DFT (r2SCAN) gives MnNi14Ge [P4/mmm] a n(Mn 3d) per atom summed over filled states of 5.7, an occupied Mn 3d band center relative to the Fermi level of -2.76 eV, a n(Ni 3d) per atom summed over filled states of 8.8, an occupied Ni 3d band center relative to the Fermi level of -2.28 eV, a n(Ge 4s) per atom summed over filled states of 1.5 and an occupied Ge 4s band center relative to the Fermi level of -10.13 eV.
hybrid DFT (HSE06) predicts that C18H20N2 [P21/c] has a computed smallest direct gap of 4.34 eV and a computed E_gap with SO coupling of 4.31 eV.
r²SCAN+U gives BiCuRuO5 [C2/c] a n(Ru 4d) per atom summed over filled states of 5.6, a centre of gravity of the occupied Ru 4d states with respect to the top of the valence band of -4.21 eV, a n(O 2p) per atom summed over filled states of 4.9 and a centre of gravity of the occupied O 2p states with respect to the top of the valence band of -3.93 eV.
r²SCAN+rVV10 predicts that C32H28Ag2F2N2O4 [P-1] has a mn* at 10° to the bc-plane normal of 2.7 mₑ and an effective mass of electrons at an angle of 7° to [111] of 4.7 mₑ.